DFT results

| Compound | Theory | Remark | Result |
|---|---|---|---|
| Si0.68Al0.21Y0.11O1.84 glass | r²SCAN+rVV10 | a learned potential made the glass | harmonic lattice specific heat CV at 500 K 0.888 J g⁻¹ K⁻¹; harmonic lattice specific heat CV at 600 K 0.943 J g⁻¹ K⁻¹ |
| Hf0.52Sr0.19Si0.18Zr0.11O1.81 glass | r²SCAN+rVV10 | a learned potential made the glass | harmonic lattice specific heat CV at 100 K 0.147 J g⁻¹ K⁻¹; harmonic lattice specific heat CV at 150 K 0.215 J g⁻¹ K⁻¹; harmonic lattice specific heat CV at 200 K 0.267 J g⁻¹ K⁻¹; harmonic lattice specific heat CV at 250 K 0.307 J g⁻¹ K⁻¹; harmonic lattice specific heat CV at 300 K 0.337 J g⁻¹ K⁻¹; harmonic lattice specific heat CV at 400 K 0.377 J g⁻¹ K⁻¹ |
| Al0.4Hf0.38La0.22O1.69 glass | r²SCAN+rVV10 | a learned potential made the glass | harmonic lattice specific heat CV at 100 K 0.145 J g⁻¹ K⁻¹; harmonic lattice specific heat CV at 150 K 0.220 J g⁻¹ K⁻¹; harmonic lattice specific heat CV at 200 K 0.280 J g⁻¹ K⁻¹; harmonic lattice specific heat CV at 250 K 0.327 J g⁻¹ K⁻¹; harmonic lattice specific heat CV at 300 K 0.362 J g⁻¹ K⁻¹; harmonic lattice specific heat CV at 400 K 0.407 J g⁻¹ K⁻¹ |
| SiZrOxNy glass (Si:Zr = 84:16, O:N = 43:57) | r²SCAN+rVV10 | a learned potential made the glass | harmonic lattice specific heat CV at 100 K 0.188 J g⁻¹ K⁻¹; harmonic lattice specific heat CV at 150 K 0.319 J g⁻¹ K⁻¹; harmonic lattice specific heat CV at 200 K 0.436 J g⁻¹ K⁻¹; harmonic lattice specific heat CV at 250 K 0.535 J g⁻¹ K⁻¹; harmonic lattice specific heat CV at 300 K 0.618 J g⁻¹ K⁻¹; harmonic lattice specific heat CV at 400 K 0.742 J g⁻¹ K⁻¹ |
| amorphous B40Mo31W19Ti10 | r2SCAN meta-GGA | a learned potential made the glass | harmonic lattice specific heat CV at 100 K 0.129 J g⁻¹ K⁻¹; harmonic lattice specific heat CV at 150 K 0.183 J g⁻¹ K⁻¹; harmonic lattice specific heat CV at 200 K 0.220 J g⁻¹ K⁻¹; harmonic lattice specific heat CV at 250 K 0.248 J g⁻¹ K⁻¹; harmonic lattice specific heat CV at 300 K 0.268 J g⁻¹ K⁻¹; harmonic lattice specific heat CV at 400 K 0.293 J g⁻¹ K⁻¹ |
| HfYAlZrOxNy glass (Hf:Y:Al:Zr = 40:23:21:16, O:N = 93:7) | r²SCAN+rVV10 | a learned potential made the glass | harmonic lattice specific heat CV at 100 K 0.145 J g⁻¹ K⁻¹; harmonic lattice specific heat CV at 150 K 0.222 J g⁻¹ K⁻¹; harmonic lattice specific heat CV at 200 K 0.284 J g⁻¹ K⁻¹; harmonic lattice specific heat CV at 250 K 0.330 J g⁻¹ K⁻¹; harmonic lattice specific heat CV at 300 K 0.364 J g⁻¹ K⁻¹; harmonic lattice specific heat CV at 400 K 0.408 J g⁻¹ K⁻¹ |
| Hf0.51Al0.34La0.15O1.755 glass | r²SCAN+rVV10 | a learned potential made the glass | harmonic lattice specific heat CV at 100 K 0.135 J g⁻¹ K⁻¹; harmonic lattice specific heat CV at 150 K 0.205 J g⁻¹ K⁻¹; harmonic lattice specific heat CV at 200 K 0.262 J g⁻¹ K⁻¹; harmonic lattice specific heat CV at 250 K 0.306 J g⁻¹ K⁻¹; harmonic lattice specific heat CV at 300 K 0.339 J g⁻¹ K⁻¹; harmonic lattice specific heat CV at 400 K 0.382 J g⁻¹ K⁻¹ |
| Si0.5B0.3P0.2O1.95 glass | r²SCAN+rVV10 | a learned potential made the glass | harmonic lattice specific heat CV at 100 K 0.277 J g⁻¹ K⁻¹; harmonic lattice specific heat CV at 150 K 0.425 J g⁻¹ K⁻¹; harmonic lattice specific heat CV at 200 K 0.554 J g⁻¹ K⁻¹; harmonic lattice specific heat CV at 250 K 0.665 J g⁻¹ K⁻¹; harmonic lattice specific heat CV at 300 K 0.760 J g⁻¹ K⁻¹; harmonic lattice specific heat CV at 400 K 0.910 J g⁻¹ K⁻¹ |
| Si0.64Al0.2Ti0.16O1.9 glass | r²SCAN+rVV10 | a learned potential made the glass | harmonic lattice specific heat CV at 100 K 0.263 J g⁻¹ K⁻¹; harmonic lattice specific heat CV at 150 K 0.414 J g⁻¹ K⁻¹; harmonic lattice specific heat CV at 200 K 0.540 J g⁻¹ K⁻¹; harmonic lattice specific heat CV at 250 K 0.645 J g⁻¹ K⁻¹; harmonic lattice specific heat CV at 300 K 0.731 J g⁻¹ K⁻¹; harmonic lattice specific heat CV at 400 K 0.859 J g⁻¹ K⁻¹ |
| Ti0.5Hf0.3La0.2O1.9 glass | r²SCAN+rVV10 | a learned potential made the glass | harmonic lattice specific heat CV at 500 K 0.476 J g⁻¹ K⁻¹; harmonic lattice specific heat CV at 600 K 0.492 J g⁻¹ K⁻¹ |
| SiBaBOxNy glass (Si:Ba:B = 53:31:16, O:N = 62:38) | r²SCAN+rVV10 | a learned potential made the glass | harmonic lattice specific heat CV at 100 K 0.203 J g⁻¹ K⁻¹; harmonic lattice specific heat CV at 150 K 0.288 J g⁻¹ K⁻¹; harmonic lattice specific heat CV at 200 K 0.360 J g⁻¹ K⁻¹; harmonic lattice specific heat CV at 250 K 0.419 J g⁻¹ K⁻¹; harmonic lattice specific heat CV at 300 K 0.469 J g⁻¹ K⁻¹; harmonic lattice specific heat CV at 400 K 0.543 J g⁻¹ K⁻¹ |
| Ge0.46Te0.54 glass | r²SCAN+rVV10 | a learned potential made the glass | harmonic lattice specific heat CV at 500 K 0.241 J g⁻¹ K⁻¹; harmonic lattice specific heat CV at 600 K 0.242 J g⁻¹ K⁻¹ |
| Ge0.29As0.12Te0.59 glass | r²SCAN+rVV10 | a learned potential made the glass | harmonic lattice specific heat CV at 500 K 0.234 J g⁻¹ K⁻¹; harmonic lattice specific heat CV at 600 K 0.235 J g⁻¹ K⁻¹ |
| Si0.75P0.11Mg0.08K0.06O1.885 glass | r²SCAN+rVV10 | a learned potential made the glass | harmonic lattice specific heat CV at 100 K 0.278 J g⁻¹ K⁻¹; harmonic lattice specific heat CV at 150 K 0.426 J g⁻¹ K⁻¹; harmonic lattice specific heat CV at 200 K 0.550 J g⁻¹ K⁻¹; harmonic lattice specific heat CV at 250 K 0.653 J g⁻¹ K⁻¹; harmonic lattice specific heat CV at 300 K 0.740 J g⁻¹ K⁻¹; harmonic lattice specific heat CV at 400 K 0.873 J g⁻¹ K⁻¹ |
| Ta0.76La0.24O2.26 glass | r²SCAN+rVV10 | a learned potential made the glass | harmonic lattice specific heat CV at 100 K 0.134 J g⁻¹ K⁻¹; harmonic lattice specific heat CV at 150 K 0.193 J g⁻¹ K⁻¹; harmonic lattice specific heat CV at 200 K 0.237 J g⁻¹ K⁻¹; harmonic lattice specific heat CV at 250 K 0.271 J g⁻¹ K⁻¹; harmonic lattice specific heat CV at 300 K 0.296 J g⁻¹ K⁻¹; harmonic lattice specific heat CV at 400 K 0.329 J g⁻¹ K⁻¹ |
| amorphous Si58N42 at 2.467 g/cm³ | r²SCAN+rVV10 | a learned potential made the glass | harmonic lattice specific heat CV at 500 K 0.926 J g⁻¹ K⁻¹; harmonic lattice specific heat CV at 600 K 0.977 J g⁻¹ K⁻¹ |
| C-H glass (7 at.% H, balance C, 2.408 g/cc) | r²SCAN+rVV10 | a learned potential made the glass | harmonic lattice specific heat CV at 100 K 0.115 J g⁻¹ K⁻¹; harmonic lattice specific heat CV at 150 K 0.257 J g⁻¹ K⁻¹; harmonic lattice specific heat CV at 200 K 0.423 J g⁻¹ K⁻¹; harmonic lattice specific heat CV at 250 K 0.595 J g⁻¹ K⁻¹; harmonic lattice specific heat CV at 300 K 0.762 J g⁻¹ K⁻¹; harmonic lattice specific heat CV at 400 K 1.06 J g⁻¹ K⁻¹ |
| 70.1SiO₂–14.9Al₂O₃–11.7La₂O₃–3.2B₂O₃ glass (mol%) | r²SCAN+rVV10 | a learned potential made the glass | harmonic lattice specific heat CV at 100 K 0.229 J g⁻¹ K⁻¹; harmonic lattice specific heat CV at 150 K 0.345 J g⁻¹ K⁻¹; harmonic lattice specific heat CV at 200 K 0.441 J g⁻¹ K⁻¹; harmonic lattice specific heat CV at 250 K 0.520 J g⁻¹ K⁻¹; harmonic lattice specific heat CV at 300 K 0.585 J g⁻¹ K⁻¹; harmonic lattice specific heat CV at 400 K 0.681 J g⁻¹ K⁻¹ |
| In0.71Ga0.16Mg0.13O1.435 glass | r²SCAN+rVV10 | a learned potential made the glass | harmonic lattice specific heat CV at 100 K 0.175 J g⁻¹ K⁻¹; harmonic lattice specific heat CV at 150 K 0.258 J g⁻¹ K⁻¹; harmonic lattice specific heat CV at 200 K 0.322 J g⁻¹ K⁻¹; harmonic lattice specific heat CV at 250 K 0.368 J g⁻¹ K⁻¹; harmonic lattice specific heat CV at 300 K 0.401 J g⁻¹ K⁻¹; harmonic lattice specific heat CV at 400 K 0.442 J g⁻¹ K⁻¹ |
| amorphous Ta73La27 oxide | r²SCAN+rVV10 | a learned potential made the glass | harmonic lattice specific heat CV at 500 K 0.349 J g⁻¹ K⁻¹; harmonic lattice specific heat CV at 600 K 0.360 J g⁻¹ K⁻¹ |
| amorphous Ge35Sb32Te33 | r²SCAN+rVV10 | a learned potential made the glass | harmonic lattice specific heat CV at 100 K 0.182 J g⁻¹ K⁻¹; harmonic lattice specific heat CV at 150 K 0.207 J g⁻¹ K⁻¹; harmonic lattice specific heat CV at 200 K 0.218 J g⁻¹ K⁻¹; harmonic lattice specific heat CV at 250 K 0.223 J g⁻¹ K⁻¹; harmonic lattice specific heat CV at 300 K 0.227 J g⁻¹ K⁻¹; harmonic lattice specific heat CV at 400 K 0.230 J g⁻¹ K⁻¹ |
| amorphous Sb17Ga7Se76 | r²SCAN+rVV10 | a learned potential made the glass | harmonic lattice specific heat CV at 500 K 0.287 J g⁻¹ K⁻¹; harmonic lattice specific heat CV at 600 K 0.288 J g⁻¹ K⁻¹ |
| amorphous Si47N25H19C9 at 2.020 g/cm³ | r²SCAN+rVV10 | a learned potential made the glass | harmonic lattice specific heat CV at 500 K 1.05 J g⁻¹ K⁻¹; harmonic lattice specific heat CV at 600 K 1.12 J g⁻¹ K⁻¹ |
| amorphous Si88Mg12 oxynitride with 59% N | r²SCAN+rVV10 | a learned potential made the glass | harmonic lattice specific heat CV at 500 K 0.972 J g⁻¹ K⁻¹; harmonic lattice specific heat CV at 600 K 1.04 J g⁻¹ K⁻¹ |